First-principles data

Q: What does PBE give for Sc substituting for Ca in cotunnite-type CaH2 in Pnma (1 in 8)?
A: The substitution energy is 0.9 eV.

Q: What does HSE06 give for KO3Br (11-20) in R3m, No. 160 (film 11.8 angstroms in thickness)?
A: The EA is 1.9 eV.

Task: estimate the LDA result for a slab cut parallel to the (001) plane of aluminium arsenide (AlAs) (approx. thickness 8 Å, In instead of the outermost Al).
Answer: workfunction 4.5 eV

Task: estimate the PBEsol result for a neutral missing gallium atom (site 2 of 2) in D022-TiGa3 (36-atom simulation cell).
Answer: average outward movement of the atoms coordinating the defect site -0.044 angstrom and displacement d_max of the most displaced host atom 0.089 angstrom

Q: What does PBEsol give for In5P3Sb2 (100) in I-4m2, No. 119 (film 6.5 angstroms in thickness)?
A: The E_surf is 0.6 J/m².

Task: estimate the PET-MAD-S 1.6 (machine-learned potential) result for Zr3N2 in R-3c, No. 167.
Answer: average volume per atom 14 Å³/atom

Task: estimate the PBE result for MgSnAs2 (11-20) in R3m, No. 160 (film 6.5 angstroms in thickness).
Answer: E_surf 0.5 J/m²

Task: estimate the r2SCAN result for germanium-site indium in GeSi2O6 in C2, No. 5 (1 out of 4).
Answer: theoretical largest spacing between adjacent energy levels near the Fermi level 4.819 eV and theoretical energy separation between the highest filled and lowest empty states 0.000 eV

Q: What does CHGNet 0.3.0+D3(BJ) (machine-learned potential) give for a (0001) slab of digallium triselenide (Ga2Se3) in P6_122, No. 178 (film 16.0 angstroms in thickness)?
A: The E_surf is 0.2 J/m².

Task: estimate the PBEsol result for HfSi2N4 in P21/m.
Answer: E_form -1.3 eV atom⁻¹

Q: What does PBEsol give for Ru2ZnGe in P4/mmm, No. 123?
A: The mean density of states in a window of roughly ±0.4 eV centred on EF is 0.868 states/eV per atom.

Q: What does PBE give for ε-Ag3Sn (100) in Pmmn, No. 59 (film 7.3 angstroms in thickness)?
A: The E_surf is 0.6 J/m².

Q: What does PBE give for indium-site germanium in corundum-type indium sesquioxide (1 out of 12)?
A: The substitution energy is 0.8 eV.

Task: estimate the PBEsol result for CdMg3Te4 in Pm, No. 6.
Answer: static relative permittivity 9

Task: estimate the r2SCAN result for a neutral H interstitial in HfTi7Si8 in Pm (32-atom cell).
Answer: mean density of states in a window of roughly ±0.4 eV centred on EF 0.354 states/eV per atom

Q: What does PBE give for the (11-20) surface of CdMnSeTe in R3m (6.5 Å film) (remark: not the ground state)?
A: The EA is 4.3 eV.